HSE06 run on PbCd₃SeTe₃ (Pmm2) finished: calculated band gap = 1.70 eV
r2SCAN run on Ni₂Ga₂Si (P3̄m1) finished: formation energy = -0.40 eV per atom